Simulation summary

At the DFT-r2SCAN level, a neutral vacant O site in CdHfB2O6 in R-3, #148 shows a change of the net moment by a vacancy of 0.00 μB.

At the DFT-r2SCAN level, a neutral vacant O site in ordered AgIn0.5Al0.5O2 in P2/m, #10 shows a change of the net moment by a vacancy of 0.00 μB.

According to r2SCAN+rVV10, a neutral vacant Te site in chalcopyrite silver indium telluride has a change of the net moment by a vacancy of 0.00 μB.

According to DFT-r2SCAN, a neutral vacant N site in Al4Ti8CN3 in P-3m1, #164 has a change of the net moment by a vacancy of 0.00 μB.